DFT results

trigonal GaAlNP (P3m1), neutral gallium antisite on the phosphorus site (next to 3 Al and 1 Ga), (0001) biaxial strain ε = +0.8%, 32-atom cell, relative to the pure elements
functional: BLYP
remark: doubtful: it includes the strain energy of another functional's geometry
defect formation enthalpy ΔHf: 2.57 eV

trigonal Ca2AsCl (P3m1), neutral chlorine antisite on the arsenic site, 36-atom supercell, +1.5% in-plane biaxial strain, (0001)-oriented in the ordered crystal's frame, pure-element reservoirs
functional: PBE+D4
remark: doubtful: it includes the strain energy of another functional's geometry
defect formation enthalpy ΔHf: 0.21 eV

hexagonal MoPt (P-6m2), neutral molybdenum antisite on the platinum site, -1% biaxial (0001) strain, 36-atom supercell, Pt-rich conditions
functional: PET-OMAD-S (machine-learned potential)
defect formation enthalpy ΔHf: 0.47 eV

trigonal La2Y2Lu2O9 (P3m1), neutral copper interstitial, pure-element reservoirs, 45-atom supercell
functional: DFT-r2SCAN
remark: doubtful: it includes the strain energy of another functional's geometry
defect formation enthalpy ΔHf: 3.96 eV

Ge3N4 (I-43d), neutral N vacancy, 28-atom cell, N-rich
functional: DFT-PBEsol
defect formation enthalpy ΔHf: 2.58 eV

cubic Si7Ge (P-43m), neutral vacant germanium site, Ge-rich limit, 32-atom supercell
functional: PET-OMat-S (machine-learned potential)
defect formation enthalpy ΔHf: 3.66 eV

trigonal Zr10Al6O (P-31m), neutral vacant zirconium site (site 3 of 3), pure-element reservoirs, 34-atom supercell
functional: DFT-r2SCAN
remark: doubtful: it includes the strain energy of another functional's geometry
defect formation enthalpy ΔHf: 2.29 eV

hexagonal NbC (P6_3/mmc), neutral vacant niobium site, Nb-rich limit, 36-atom supercell
functional: DFT-r2SCAN
remark: doubtful: it includes the strain energy of another functional's geometry
defect formation enthalpy ΔHf: 5.10 eV

Na2PdC2 (P-3m1), neutral Na interstitial, 30-atom cell, from the pure elements
functional: MACE-MPA-0 (machine-learned potential)
defect formation enthalpy ΔHf: 0.08 eV

orthorhombic Mg3ZnF8 (Immm), neutral vacant fluorine site (site 1 of 3), pure-element reservoirs, 36-atom supercell
functional: PBE+D3
remark: doubtful: it includes the strain energy of another functional's geometry
defect formation enthalpy ΔHf: 7.07 eV

CsCl-type SiRu (Pm-3m), neutral vacant ruthenium site, Si-rich limit, 32-atom supercell
functional: PET-OMAD-S (machine-learned potential)
defect formation enthalpy ΔHf: 0.77 eV

trigonal CoAuAl3 (P3m1), neutral vacant aluminum site (9-fold site), pure-element reservoirs, 30-atom supercell
functional: DFT (LDA)
defect formation enthalpy ΔHf: 2.61 eV